DFT results

## CdZn2HgSeTe3 in Cm, -1% biaxial strain in the (001) plane
DFT (r2SCAN) results
V/N: 30.0 Å³ per atom